[HSE] (V_O + H) near the interface of polar-oriented GaN with overlying SiO2, interface 1 between GaN (Ga face, (0001)) and amorphous SiO2, 2.5 Å into the SiO2 (remark: one site in one model; the passivant doesn't stay bonded at the defect; this method missed its lab check): thermodynamic charge transition level ε(+1/-1) referenced to the GaN valence band maximum = 2.62 eV
[TASK] N_O near the Al2O3/GaN(0001) interface, a-Al2O3 on Ga-face GaN(0001), interface 1, 1.1 Å into the a-Al2O3, 2 Al + 1 Ga neighbours (remark: one site in one model; one charge is only metastable; includes a wider rearrangement of the stack; its depth differs with its charge; the same calculation in HSE06 missed its lab check): thermodynamic charge transition level ε(+1/0) referenced to the GaN valence band maximum = -1.77 eV